First-principles data

When a-S-Ge-Sb-As (16 at.% Ge, 10 at.% Sb and 6 at.% As, balance S) is calculated with r2SCAN+rVV10 (remark: a learned potential made the glass), the optical relative permittivity ε_opt is 5.36 and the total static dielectric constant is 8.10.